Computed values

Ti8VReOs2B12 (Pmmm), partner: Cu(111), face: (0 0 1)
functional: r2SCAN meta-GGA
W$_{adh}$ with Cu(111) (DFT, r²SCAN): 3.64 J/m2
r2SCAN wetting ratio with Cu(111): 1.16

tetragonal BeW$_{2}$ (#140)
functional: r2SCAN meta-GGA
crystal density: 16.00 g/cc
E$_{compound}$ − E$_{competing}$ phases: 56 meV per atom
cohesion energy: 6.68 eV/atom
DOS at E$_{F}$: 0.31 per eV per atom

fcc lanthanum (#225)
functional: r2SCAN meta-GGA
ΔH$_{f}$: 0.01 eV/atom

Sb$_{2}$Te$_{3}$(0001) deposited on KBrO$_{3}$(11$\bar{2}$0)
functional: r2SCAN+rVV10
W$_{sep}$: 0.223 J/m2
shortest nearest-neighbor distance across the interface: 3.21 Å
dipole potential step across the interface: 0.0544 eV

Ce(001) on ThO2(110) (fluorite structure)
functional: r2SCAN+rVV10
remark: this method failed a lab check: a work of adhesion's change between two substrates
W$_{sep}$: 1.55 J/m2
adhesion work (no more than twice the surface energy of the metal): 1.55 J/m2
equilibrium wetting angle θ$_{eq}$: 86.6 degrees

CuAlS$_{2}$(110)/PbTi$_{3}$O$_{7}$(100) heterointerface
functional: r2SCAN+rVV10 with HSE06 band edges
E$_{v}$(CuAlS$_{2}$) - E$_{v}$(PbTi$_{3}$O$_{7}$): 0.559 eV
E$_{c}$(CuAlS$_{2}$) - E$_{c}$(PbTi$_{3}$O$_{7}$): 0.408 eV

trigonal Cr$_{4}$Mn$_{3}$Zn$_{2}$SbS$_{8}$ (#157)
functional: r2SCAN meta-GGA
ε$_{misfit}$ on GaN(0001) (best match with symmetry retained): 0.9 %
minimum matching area on GaN(0001) within 2% lattice mismatch: 35 Å²
in-plane strain for the best simple symmetry-conserving match to (0001)-oriented GaN: 0.9 %
misfit strain for the best simple lattice match to GaN(0001): 0.9 %

P4/nmm LaOF(100) on I-42d CuGaSe2(110)
functional: r2SCAN+rVV10
W$_{sep}$: 1.21 J/m2
shortest nearest-neighbor distance across the interface: 1.87 Å
dipole potential step across the interface: -2.77 eV

WTe3O12 (R-3)
functional: r2SCAN+rVV10
elastic shear modulus: 115 GPa
Young modulus: 265 GPa

P63/mmc Mg(10-10) on I41/amd YSi2(103)
functional: r2SCAN+rVV10
W$_{sep}$: 1.37 J/m2
shortest nearest-neighbor distance across the interface: 2.56 Å
contact potential difference Φ(Mg) − Φ(YSi$_{2}$): -0.693 eV

I4/mcm Ta2B(001) on Pm-3m BaZrO3(100)
functional: r2SCAN+rVV10
shortest nearest-neighbor distance across the interface: 2.09 Å
dipole potential step across the interface: 2.06 eV

trigonal Mg$_{4}$Bi$_{2}$O$_{9}$ (#165)
functional: r2SCAN meta-GGA
net spin moment: 0.00 μB per atom